{"compound": "Br₃Ru", "system": "ultrathin sheet", "method": "DFT-r2SCAN", "computed band gap [eV]": 0.00}
{"compound": "ReSe₈W₃", "space_group": "P6̄m2, #187", "system": "under 4.5 GPa", "method": "DFT-PBE", "computed band gap [eV]": 0.00}
{"compound": "BiO₆SbTl₆", "space_group": "Cm, #8", "method": "AM05", "computed band gap [eV]": 1.32}
{"compound": "Ge₂Sc₂Te₅", "space_group": "P3̄m1, #164", "system": "+1% axial strain in the [11̄00] direction", "method": "HSEsol", "computed band gap [eV]": 1.10}
{"compound": "HfS₂Se₂Zr", "system": "ultrathin sheet, under an in-plane biaxial strain of +2%", "method": "HSE06@PBE", "computed band gap [eV]": 1.84}
{"compound": "GaN₂Sc", "space_group": "R3̄m, #166", "method": "GW (G₀W₀@PBE)", "computed band gap [eV]": 2.64}
{"compound": "Pb2HfSnO6", "space_group": "I4mm", "method": "HSE06@PBE", "computed band gap [eV]": 3.47}
{"compound": "rutile O₂Ti", "system": "-3% (001) biaxial strain, out-of-plane dimension fixed", "method": "DFT-PBEsol", "computed band gap [eV]": 1.93, "measured": "unstrained O2Ti (rutile, P42/mnm): band gap = 3.0 eV (bulk)"}
{"compound": "GeO₄Te", "space_group": "Cmmm, #65", "system": "under 20 GPa", "method": "DFT-PBEsol", "computed band gap [eV]": 0.17}
{"compound": "C₃GeMo₃Sn", "space_group": "P3m1, #156", "system": "under 10 GPa", "method": "DFT-PBE", "computed band gap [eV]": 0.00}
{"compound": "beta-SnS", "space_group": "Cmcm", "system": "-1.5% biaxial strain in the (100) plane, other dimensions held", "method": "DFT-PBE", "remark": "doubtful: the gap is so narrow that the bands may be crossed or inverted", "computed band gap [eV]": 0.13, "measured": "unstrained SnS (herzenbergite, Pnma): band gap = 1.1 eV (indirect)"}
{"compound": "CrMoN₂", "space_group": "Cm, #8", "system": "+2.4% (100) biaxial strain, out-of-plane dimension fixed", "method": "SCAN", "computed band gap [eV]": 0.00}